Calculations on H_i in TmRbO2 (space group R-3m) (at the chemical potential limit most favorable to the defect) with r2SCAN with HSE06 band edges yield a formation energy (EF = Eg/2) of 1.19 eV.
Calculations on Vac_S in 8H-zinc(II) sulfide (2b site at fractional coordinates 1/3, 2/3, 0.47, optimal growth conditions for forming this defect) with r2SCAN with HSE06 band edges (remark: further charges may be stable) yield a formation energy (EF = Eg/2) of 2.01 eV.
Calculations on N_Se in BeHg4Se5 (space group I-4) (Wyckoff site 8g, x = 0.08, y = 0.82, z = 0.79, growth conditions minimizing the defect's E_form) with r2SCAN+rVV10 with HSE06 band edges (remark: further charges may be stable) yield a formation energy (EF = Eg/2) of 3.26 eV.
Calculations on Eu_Ag in AgPO3 (silver(I) metaphosphate) (space group P21/c) (at the chemical potential limit most favorable to the defect) with r2SCAN with HSE06 band edges (remark: further charges may be stable) yield a formation energy (EF = Eg/2) of 2.67 eV.
Calculations on Fe_Ag in AgTlTe (space group Pnma) (at the chemical potential limit most favorable to the defect) with r2SCAN+rVV10 with HSE06 band edges yield a formation energy (EF = Eg/2) of 0.78 eV.
With r2SCAN with HSE06 band edges, we obtain for Dy on Na's site in Na2PtSe2 (space group Cmc21) (site 4a at 0 0.06 0, in the growth that favours it most) (remark: further charges may be stable) a formation energy (EF = Eg/2) of 1.94 eV.
Calculations on Vac_K in Bi4KF13 (space group I-4) (at the chemical potential limit most favorable to the defect) with r2SCAN with HSE06 band edges (remark: further charges may be stable) yield a formation energy (EF = Eg/2) of -1.02 eV.
With r2SCAN with HSE06 band edges, we obtain for Vac_S in sulvanite-type copper tantalum sulfide (at the chemical potential limit most favorable to the defect) a formation energy (EF = Eg/2) of 3.17 eV.